DFT results

Crystal, Space group, System, Method, Formation energy [eV/atom], experiment
RbYHgTe3, Cmcm, -, DFT-r2SCAN, -1.17, -
Be2NiFeO4, P-3m1, -, r2SCAN+U, -2.00, -
Co2Cs5O7, "Fmmm, #69", -, r2SCAN+U, -1.30, -
Ba2NdMoO6, P-1, -, r2SCAN+U, -2.99, -
BrF2Tl, "C2/m, #12", -, optB86b-vdW, -1.37, -
Mn2O7Sr3, "I4/mmm, #139", without spin polarization, DFT-PBE, -2.19, -
ordered CoI1.5Cl0.5, "P42nm, #102", -, r2SCAN+rVV10, -0.43, -
Li3Cu2As2, R-3m, -, DFT-r2SCAN, -0.49, -
brucite Mg(OH)2, P-3m1, -, vdW-DF3-opt2, -1.85, "formation enthalpy = -924.5 kJ/mol, or -1.9164 eV/atom (brucite, 298 K, calorimetry)"
BFeO12Te4Zn, "I212121, #24", -, r2SCAN+U, -1.44, -
B6Ta2Y, "P6/mmm, #191", -, DFT-PBE, -0.72, -
Cs2Fe5O8, "P3m1, #156", -, r2SCAN+rVV10, -1.64, -